[HSE06-D3//r2SCAN+rVV10] RuO4/Si(100)-(2×1)-Cl (one Cl bonded to each dimer atom), coverage 0.85 per nm², reacted: split into Ru (on Si) and 4 × O (on Si), 4 Ru-O bonds opened (remark: not checked against measurements; other products may be lower): reactive adsorption energy from the gas (negative if exothermic) = -8.43 eV
[r2SCAN+rVV10] NMe3 adsorbed on amorphous SiO2 with 4.1 OH per nm², coverage 0.69 per nm², reacted: C3H10N (with H from the surface, unbound) (remark: this method missed its lab check; one small patch, and a learned potential made the glass; the surface is metastable, as it has a lower form; other products may be lower): reactive adsorption energy from the gas (negative if exothermic) = -1.23 eV